1. WGaCs3O6 [P2, No. 3]: r2SCAN enthalpy of formation -2.2 eV per atom
2. BeCo3HfB [P-6m2, No. 187]: r2SCAN enthalpy of formation -0.3 eV per atom
3. W4Rb2O13 [P2, No. 3]: r2SCAN enthalpy of formation -2.4 eV per atom
4. IrNi2Nb [Pmmn, No. 59]: PBEsol enthalpy of formation -0.4 eV per atom